Relaxed structures from a DFT study of Mn on Ge's site at the 30° Shockley partial in Ge (Fd-3m)

They can include metastable forms and reference structures, such as a clean host or a free molecule. Learned potentials proposed many of the starting structures, and made any amorphous part.

The defect in the dipole's cell (Ge575Mn, net moment 3 μB), relaxed in r2SCAN:
576
Lattice="21.4749 -19.7064 0.976 20.3655 19.7064 -0.8394 0 0 16.0607" pbc="T T T"
Ge 12.507 9.421 -0.345
Ge 28.765 10.251 -0.28
Ge 17.227 6.144 -0.17
Ge 24.194 6.11 -0.162
Ge 26.49 6.96 -0.195
Ge 19.528 9.42 -0.161
Ge 26.464 9.411 -0.194
Ge 14.844 10.234 -0.227
Ge 21.861 10.209 -0.169
Ge 14.883 12.704 -0.192
Ge 21.943 2.855 -0.061
Ge 17.279 3.685 -0.099
Ge 19.548 6.959 -0.14
Ge 21.849 12.673 -0.096
Ge 17.225 13.512 -0.12
Ge 24.162 13.505 -0.133
Ge 24.203 15.964 -0.069
Ge 17.282 15.974 -0.042
Ge 19.62 16.805 -0.017
Ge 19.746 -0.419 0.083
Ge 15.198 0.403 0.07
Ge 22.044 0.4 0.058
Ge 12.933 -0.431 0.152
Ge 12.967 -2.902 0.287
Ge 26.891 -2.865 0.266
Ge 29.331 -6.949 0.424
Ge 10.741 -6.305 0.463
Ge 31.666 -6.091 0.526
Ge 10.738 -3.898 0.461
Ge 31.669 -3.594 0.465
Ge 8.402 -7.025 0.59
Ge 6.138 -2.898 0.706
Ge 34.04 -2.834 0.881
Ge 6.203 -0.412 0.88
Ge 3.947 0.427 0.98
Ge 41.295 -0.427 1.117
Ge 39.01 0.415 1.176
Ge 4.234 2.886 1.207
Ge 6.603 3.688 1.283
Ge 34.262 -0.386 1.351
Ge 6.65 6.155 1.369
Ge 34.563 3.768 1.498
Ge 34.583 6.207 1.541
Ge 8.999 6.94 1.578
Ge 11.35 10.27 1.637
Ge 32.257 3 1.719
Ge 13.711 6.134 1.742
Ge 29.952 7.012 1.672
Ge 29.935 9.45 1.698
Ge 9.598 -0.657 1.794
Ge 11.434 2.808 1.752
Ge 13.754 3.668 1.828
Ge 27.66 6.157 1.805
Ge 23.039 6.94 1.83
Ge 16.041 6.956 1.821
Ge 16.014 9.419 1.79
Ge 22.947 9.376 1.845
Ge 18.344 10.226 1.844
Ge 25.267 10.206 1.816
Ge 18.458 2.858 1.932
Ge 25.416 2.866 1.923
Ge 20.77 3.677 1.934
Ge 27.709 3.702 1.857
Ge 20.719 6.132 1.873
Ge 18.385 12.691 1.89
Ge 25.293 12.662 1.861
Ge 20.717 13.503 1.937
Ge 30.091 -0.393 2.017
Ge 25.553 0.409 2.015
Ge 20.753 15.97 1.984
Ge 23.073 16.804 1.962
Ge 16.285 -0.422 2.132
Ge 23.253 -0.417 2.057
Ge 11.747 0.38 2.133
Ge 18.586 0.404 2.088
Ge 18.766 -16.817 2.197
Ge 21.088 -15.986 2.176
Ge 21.068 -3.69 2.208
Ge 16.42 -2.878 2.224
Ge 23.381 -2.872 2.212
Ge 21.14 -13.526 2.251
Ge 16.525 -12.687 2.309
Ge 23.466 -12.708 2.266
Ge 16.525 -10.237 2.334
Ge 23.483 -10.246 2.297
Ge 18.837 -9.419 2.294
Ge 25.812 -9.432 2.344
Ge 18.813 -6.964 2.28
Ge 25.8 -6.968 2.322
Ge 14.169 -6.166 2.348
Ge 21.126 -6.147 2.268
Ge 14.126 -3.712 2.292
Ge 28.086 -3.681 2.318
Ge 28.129 -6.147 2.403
Ge 9.577 -3.014 2.435
Ge 30.406 -2.82 2.397
Ge 32.241 0.643 2.358
Ge 30.495 -10.28 2.509
Ge 11.89 -9.461 2.458
Ge 11.877 -7.022 2.482
Ge 32.845 -6.95 2.57
Ge 7.238 -6.225 2.618
Ge 7.271 -3.784 2.66
Ge 35.195 -6.166 2.782
Ge 7.579 0.377 2.802
Ge 35.24 -3.699 2.87
Ge 37.61 -2.898 2.95
Ge 2.831 -0.427 2.982
Ge 0.547 0.417 3.044
Ge 37.894 -0.439 3.177
Ge 35.637 0.399 3.275
Ge 7.803 2.825 3.272
Ge 35.698 2.885 3.451
Ge 10.179 6.081 3.622
Ge 33.427 7.012 3.568
Ge 10.175 3.585 3.685
Ge 31.097 3.886 3.692
Ge 31.088 6.293 3.692
Ge 12.515 6.939 3.723
Ge 12.519 9.424 3.676
Ge 28.77 10.235 3.734
Ge 17.215 6.13 3.845
Ge 26.495 6.971 3.819
Ge 19.531 9.409 3.823
Ge 26.452 9.424 3.818
Ge 14.86 10.241 3.797
Ge 14.879 12.713 3.829
Ge 14.947 2.85 3.881
Ge 28.867 2.892 3.863
Ge 17.271 3.671 3.918
Ge 24.251 3.692 3.927
Ge 24.185 6.152 3.866
Ge 19.538 6.955 3.867
Mn 21.851 10.242 3.852
Ge 17.222 13.514 3.899
Ge 24.16 13.528 3.881
Ge 24.232 15.986 3.942
Ge 28.905 0.42 3.996
Ge 21.95 2.864 3.954
Ge 21.854 12.691 3.959
Ge 17.27 15.977 3.985
Ge 19.607 16.807 4.006
Ge 19.795 -0.413 4.086
Ge 26.64 -0.416 4.076
Ge 15.073 0.397 4.12
Ge 22.094 0.408 4.061
Ge 22.222 -16.816 4.177
Ge 17.635 -15.981 4.229
Ge 24.561 -15.986 4.198
Ge 17.594 -3.695 4.232
Ge 24.561 -3.696 4.244
Ge 19.897 -2.87 4.204
Ge 12.764 -0.458 4.232
Ge 17.672 -13.523 4.296
Ge 24.622 -13.525 4.277
Ge 19.987 -12.702 4.268
Ge 26.962 -12.714 4.342
Ge 19.994 -10.243 4.298
Ge 22.315 -9.426 4.301
Ge 15.343 -6.972 4.343
Ge 22.293 -6.967 4.285
Ge 24.616 -6.155 4.313
Ge 17.65 -6.149 4.288
Ge 12.968 -2.905 4.309
Ge 26.876 -2.864 4.284
Ge 13.066 -10.264 4.433
Ge 26.988 -10.244 4.366
Ge 15.365 -9.422 4.351
Ge 29.337 -6.949 4.437
Ge 29.328 -9.432 4.487
Ge 10.694 -6.175 4.486
Ge 31.675 -6.095 4.536
Ge 10.679 -3.712 4.493
Ge 31.688 -3.601 4.473
Ge 8.398 -7.024 4.604
Ge 6.188 -2.916 4.711
Ge 6.404 -0.451 4.827
Ge 34.077 -2.857 4.877
Ge 4.099 0.41 4.944
Ge 32.311 0.637 4.924
Ge 41.228 -0.425 5.176
Ge 38.941 0.415 5.249
Ge 4.257 2.879 5.21
Ge 34.448 -0.423 5.256
Ge 6.619 3.68 5.278
Ge 6.66 6.15 5.373
Ge 34.585 3.777 5.479
Ge 34.591 6.214 5.55
Ge 32.29 2.99 5.599
Ge 9.006 6.94 5.588
Ge 29.948 7.017 5.739
Ge 29.936 9.455 5.736
Ge 11.35 10.272 5.653
Ge 11.405 2.794 5.783
Ge 13.74 3.653 5.85
Ge 13.706 6.126 5.763
Ge 27.655 6.161 5.824
Ge 16.042 6.953 5.837
Ge 16.038 9.42 5.814
Ge 18.383 10.228 5.842
Ge 30.265 -0.367 5.924
Ge 18.467 2.866 5.946
Ge 25.41 2.868 5.943
Ge 20.777 3.69 5.948
Ge 27.702 3.706 5.867
Ge 20.724 6.15 5.882
Ge 23.034 6.988 5.881
Ge 22.977 9.446 5.874
Ge 25.301 10.218 5.854
Ge 18.393 12.694 5.9
Ge 25.303 12.671 5.867
Ge 20.708 13.559 5.928
Ge 20.754 16.008 6.012
Ge 23.086 16.816 5.969
Ge 16.325 -0.42 6.098
Ge 23.225 -0.418 6.105
Ge 18.616 0.41 6.071
Ge 25.515 0.412 6.079
Ge 18.755 -16.817 6.222
Ge 21.08 -15.984 6.198
Ge 21.065 -3.69 6.226
Ge 16.426 -2.877 6.231
Ge 23.377 -2.873 6.229
Ge 21.135 -13.524 6.269
Ge 16.531 -12.682 6.317
Ge 23.462 -12.701 6.284
Ge 16.526 -10.233 6.348
Ge 23.483 -10.24 6.313
Ge 18.838 -9.418 6.311
Ge 18.811 -6.963 6.3
Ge 25.808 -6.96 6.336
Ge 21.124 -6.147 6.286
Ge 14.133 -3.714 6.313
Ge 28.104 -3.663 6.327
Ge 11.574 0.357 6.256
Ge 11.892 -9.464 6.443
Ge 25.814 -9.426 6.361
Ge 11.882 -7.027 6.444
Ge 14.176 -6.168 6.355
Ge 28.14 -6.135 6.413
Ge 30.438 -2.802 6.397
Ge 30.497 -10.281 6.522
Ge 32.841 -6.948 6.59
Ge 7.242 -6.222 6.637
Ge 9.548 -2.999 6.585
Ge 7.253 -3.785 6.707
Ge 35.187 -6.16 6.807
Ge 35.227 -3.689 6.905
Ge 2.902 -0.417 6.942
Ge 7.393 0.417 6.929
Ge 37.588 -2.886 6.976
Ge 0.613 0.419 7.015
Ge 37.743 -0.417 7.243
Ge 9.529 -0.646 7.259
Ge 7.767 2.85 7.307
Ge 35.441 0.449 7.359
Ge 35.655 2.916 7.475
Ge 10.17 6.086 7.641
Ge 33.431 7.012 7.582
Ge 10.157 3.593 7.708
Ge 31.156 3.701 7.69
Ge 31.138 6.164 7.696
Ge 12.51 6.94 7.739
Ge 12.518 9.423 7.688
Ge 26.491 6.964 7.839
Ge 26.482 9.415 7.84
Ge 14.86 10.237 7.81
Ge 28.778 10.255 7.755
Ge 14.884 12.707 7.839
Ge 29.073 0.446 7.948
Ge 14.967 2.855 7.894
Ge 28.867 2.893 7.87
Ge 17.282 3.689 7.932
Ge 24.247 3.683 7.946
Ge 17.232 6.148 7.862
Ge 24.186 6.137 7.884
Ge 19.553 6.966 7.884
Ge 19.54 9.426 7.869
Ge 21.868 10.232 7.9
Ge 21.846 12.695 7.923
Ge 17.225 13.515 7.904
Ge 24.164 13.513 7.889
Ge 21.943 2.862 7.97
Ge 17.282 15.979 7.99
Ge 24.204 15.972 7.96
Ge 19.614 16.83 8.027
Ge 19.747 -0.416 8.114
Ge 26.766 -0.413 8.056
Ge 15.2 0.406 8.101
Ge 22.046 0.405 8.09
Ge 22.236 -16.815 8.184
Ge 17.614 -15.981 8.248
Ge 24.574 -15.988 8.202
Ge 17.586 -3.692 8.25
Ge 19.889 -2.871 8.221
Ge 12.935 -0.429 8.183
Ge 17.662 -13.522 8.313
Ge 24.628 -13.526 8.284
Ge 19.981 -12.703 8.285
Ge 19.995 -10.243 8.313
Ge 22.315 -9.425 8.317
Ge 22.299 -6.965 8.3
Ge 17.639 -6.149 8.306
Ge 24.622 -6.149 8.326
Ge 24.568 -3.689 8.256
Ge 12.969 -2.9 8.318
Ge 26.891 -2.865 8.295
Ge 26.969 -12.722 8.351
Ge 13.049 -10.246 8.448
Ge 26.99 -10.25 8.378
Ge 15.36 -9.428 8.367
Ge 15.332 -6.977 8.361
Ge 29.328 -9.433 8.5
Ge 29.331 -6.949 8.453
Ge 10.746 -6.301 8.492
Ge 10.74 -3.895 8.492
Ge 31.67 -3.594 8.494
Ge 8.408 -7.021 8.617
Ge 31.666 -6.09 8.555
Ge 6.14 -2.893 8.735
Ge 34.041 -2.833 8.91
Ge 6.205 -0.408 8.911
Ge 3.949 0.433 9.013
Ge 41.292 -0.41 9.154
Ge 39.006 0.423 9.207
Ge 4.234 2.89 9.237
Ge 6.604 3.69 9.314
Ge 34.263 -0.385 9.38
Ge 6.651 6.157 9.399
Ge 34.563 3.769 9.527
Ge 34.585 6.208 9.571
Ge 9 6.942 9.608
Ge 32.258 3 9.748
Ge 29.957 7.011 9.702
Ge 29.949 9.45 9.73
Ge 11.35 10.271 9.667
Ge 9.6 -0.653 9.826
Ge 11.437 2.811 9.783
Ge 13.716 6.138 9.774
Ge 27.666 6.155 9.833
Ge 16.033 9.425 9.831
Ge 13.756 3.672 9.859
Ge 27.711 3.7 9.888
Ge 20.714 6.14 9.904
Ge 16.044 6.96 9.852
Ge 23.028 6.957 9.893
Ge 23.004 9.413 9.903
Ge 18.363 10.237 9.872
Ge 25.315 10.228 9.853
Ge 18.378 12.7 9.917
Ge 25.31 12.679 9.878
Ge 20.704 13.521 9.941
Ge 30.092 -0.394 10.046
Ge 25.555 0.405 10.045
Ge 18.461 2.864 9.964
Ge 25.42 2.86 9.952
Ge 20.773 3.683 9.966
Ge 20.751 15.981 10.017
Ge 23.075 16.809 9.992
Ge 23.253 -0.418 10.086
Ge 18.587 0.409 10.119
Ge 18.763 -16.811 10.228
Ge 21.087 -15.985 10.206
Ge 21.069 -3.69 10.238
Ge 23.382 -2.873 10.241
Ge 16.287 -0.419 10.163
Ge 11.749 0.384 10.164
Ge 21.139 -13.526 10.281
Ge 16.526 -12.687 10.338
Ge 23.466 -12.708 10.296
Ge 23.482 -10.246 10.327
Ge 18.837 -9.419 10.324
Ge 18.813 -6.965 10.31
Ge 21.126 -6.147 10.298
Ge 14.128 -3.711 10.323
Ge 28.087 -3.683 10.346
Ge 16.421 -2.875 10.255
Ge 16.525 -10.236 10.364
Ge 25.812 -9.432 10.373
Ge 25.8 -6.968 10.352
Ge 14.172 -6.165 10.378
Ge 28.13 -6.148 10.432
Ge 30.407 -2.821 10.427
Ge 32.241 0.643 10.388
Ge 30.496 -10.279 10.538
Ge 11.9 -9.46 10.49
Ge 11.88 -7.021 10.513
Ge 9.581 -3.01 10.466
Ge 32.845 -6.949 10.6
Ge 7.252 -6.218 10.645
Ge 7.276 -3.778 10.688
Ge 35.194 -6.165 10.812
Ge 7.579 0.375 10.835
Ge 35.239 -3.697 10.901
Ge 37.607 -2.896 10.98
Ge 2.831 -0.424 11.013
Ge 0.548 0.423 11.079
Ge 37.893 -0.437 11.207
Ge 35.637 0.4 11.306
Ge 7.802 2.824 11.303
Ge 35.698 2.886 11.482
Ge 33.43 7.011 11.599
Ge 10.173 3.584 11.715
Ge 31.1 3.885 11.723
Ge 10.178 6.081 11.652
Ge 31.093 6.291 11.722
Ge 12.516 9.424 11.705
Ge 12.513 6.939 11.752
Ge 26.504 6.967 11.849
Ge 26.48 9.419 11.849
Ge 14.853 10.241 11.826
Ge 28.789 10.237 11.766
Ge 14.951 2.854 11.911
Ge 28.871 2.889 11.893
Ge 17.273 3.68 11.949
Ge 17.22 6.141 11.878
Ge 24.199 6.134 11.896
Ge 19.543 6.957 11.904
Ge 19.524 9.417 11.886
Ge 21.844 10.235 11.895
Ge 14.875 12.713 11.86
Ge 21.856 12.695 11.938
Ge 17.216 13.517 11.929
Ge 24.176 13.512 11.905
Ge 28.906 0.418 12.027
Ge 21.951 2.861 11.984
Ge 24.255 3.678 11.955
Ge 17.268 15.979 12.015
Ge 24.223 15.972 11.969
Ge 19.606 16.807 12.04
Ge 19.795 -0.414 12.116
Ge 26.643 -0.423 12.103
Ge 22.094 0.406 12.091
Ge 22.221 -16.812 12.208
Ge 24.561 -15.985 12.229
Ge 19.897 -2.87 12.234
Ge 15.074 0.402 12.15
Ge 17.634 -15.978 12.26
Ge 17.671 -13.521 12.327
Ge 24.622 -13.524 12.307
Ge 19.987 -12.702 12.298
Ge 19.994 -10.243 12.329
Ge 22.314 -9.427 12.331
Ge 22.293 -6.968 12.316
Ge 24.616 -6.156 12.343
Ge 17.65 -6.15 12.319
Ge 17.594 -3.696 12.263
Ge 24.561 -3.697 12.273
Ge 12.97 -2.903 12.34
Ge 26.878 -2.87 12.313
Ge 12.767 -0.455 12.262
Ge 26.962 -12.714 12.372
Ge 26.987 -10.244 12.395
Ge 15.369 -9.422 12.383
Ge 15.344 -6.972 12.374
Ge 13.071 -10.264 12.465
Ge 29.327 -9.431 12.516
Ge 29.336 -6.948 12.468
Ge 10.697 -6.174 12.517
Ge 10.682 -3.711 12.524
Ge 31.687 -3.601 12.503
Ge 8.404 -7.022 12.635
Ge 31.675 -6.094 12.567
Ge 6.183 -2.926 12.741
Ge 34.076 -2.856 12.907
Ge 6.4 -0.459 12.856
Ge 4.099 0.408 12.975
Ge 32.311 0.637 12.955
Ge 41.227 -0.426 13.209
Ge 4.256 2.877 13.24
Ge 34.448 -0.423 13.287
Ge 38.941 0.415 13.28
Ge 6.617 3.679 13.308
Ge 6.659 6.149 13.403
Ge 34.586 3.777 13.51
Ge 32.291 2.989 13.631
Ge 34.592 6.213 13.582
Ge 9.004 6.939 13.618
Ge 11.343 10.272 13.68
Ge 11.403 2.791 13.812
Ge 13.702 6.123 13.792
Ge 29.952 7.016 13.768
Ge 16.025 9.416 13.843
Ge 29.943 9.453 13.769
Ge 13.737 3.652 13.879
Ge 27.705 3.702 13.896
Ge 20.715 6.138 13.919
Ge 27.661 6.157 13.855
Ge 16.034 6.95 13.869
Ge 23.03 6.949 13.901
Ge 22.998 9.404 13.879
Ge 18.357 10.228 13.891
Ge 25.309 10.22 13.866
Ge 18.381 12.69 13.93
Ge 25.302 12.671 13.903
Ge 30.266 -0.368 13.955
Ge 18.464 2.863 13.976
Ge 25.418 2.852 13.968
Ge 20.775 3.681 13.979
Ge 20.709 13.509 13.961
Ge 20.761 15.971 14.025
Ge 23.086 16.805 13.999
Ge 16.325 -0.422 14.128
Ge 23.225 -0.421 14.134
Ge 18.615 0.408 14.1
Ge 25.519 0.4 14.105
Ge 21.079 -15.983 14.23
Ge 18.754 -16.817 14.252
Ge 21.135 -13.524 14.301
Ge 16.532 -12.683 14.349
Ge 23.462 -12.702 14.315
Ge 23.483 -10.24 14.343
Ge 18.838 -9.419 14.342
Ge 18.811 -6.964 14.33
Ge 21.124 -6.149 14.317
Ge 14.134 -3.715 14.343
Ge 21.065 -3.692 14.256
Ge 16.425 -2.878 14.261
Ge 23.377 -2.875 14.259
Ge 11.572 0.356 14.286
Ge 16.527 -10.234 14.381
Ge 25.815 -9.425 14.391
Ge 25.807 -6.96 14.367
Ge 14.176 -6.169 14.386
Ge 28.14 -6.135 14.444
Ge 28.104 -3.664 14.358
Ge 30.437 -2.803 14.428
Ge 11.896 -9.464 14.475
Ge 11.883 -7.028 14.476
Ge 30.493 -10.281 14.551
Ge 32.839 -6.949 14.62
Ge 9.546 -3.001 14.614
Ge 7.242 -6.226 14.667
Ge 7.251 -3.789 14.738
Ge 35.185 -6.159 14.838
Ge 35.225 -3.689 14.936
Ge 37.586 -2.888 15.007
Ge 2.9 -0.426 14.969
Ge 0.614 0.416 15.044
Ge 7.391 0.412 14.959
Ge 9.528 -0.649 15.289
Ge 37.742 -0.418 15.273
Ge 7.765 2.845 15.336
Ge 35.44 0.448 15.39
Ge 35.655 2.915 15.506
Ge 33.431 7.012 15.613
Ge 10.154 3.59 15.737
Ge 31.156 3.7 15.721
Ge 10.167 6.083 15.671
Ge 31.137 6.163 15.729
Ge 12.505 6.938 15.768
Ge 14.965 2.852 15.922
Ge 28.867 2.893 15.902
Ge 29.074 0.445 15.979
Ge 24.251 3.663 15.963
Ge 26.766 -0.413 16.088
Ge 22.237 -16.817 16.215
Ge 24.574 -15.99 16.232
Ge 17.615 -15.984 16.28
Ge 17.662 -13.524 16.345
Ge 24.628 -13.528 16.315
Ge 19.981 -12.703 16.317
Ge 19.995 -10.244 16.345
Ge 22.316 -9.425 16.348
Ge 22.299 -6.965 16.33
Ge 17.638 -6.15 16.336
Ge 17.585 -3.694 16.28
Ge 24.568 -3.689 16.287
Ge 19.888 -2.874 16.25
Ge 26.969 -12.723 16.381
Ge 26.989 -10.25 16.409
Ge 15.359 -9.429 16.399
Ge 15.332 -6.978 16.392
Ge 24.622 -6.149 16.357
Ge 13.048 -10.247 16.481
Ge 29.327 -9.433 16.531
